{"formula": "SnGe₂SiSe₇S", "sg": "P1", "xc": "PET-OMat-S (machine-learned potential)", "E_form [eV/atom]": -0.3}
{"formula": "Sc₂Ir₃Rh₃B₄", "sg": "P2/m", "case": "Co substituting for Rh (CoRh) (site 1 of 3), on 1 of 6 sublattice sites", "xc": "DFT-r2SCAN", "electronic density of states near the Fermi level (within about 0.4 eV) [states/eV per atom]": 0.367}